{"formula": "Y₃IrSi₂", "sg": "#62", "xc": "DFT-r2SCAN", "net moment [μB per atom]": 0.09}
{"formula": "Sc2RuAl", "sg": "P4/mmm", "xc": "DFT-r2SCAN", "permittivity at 633 nm (ε1)": 4.8, "permittivity at 633 nm (ε2)": 20}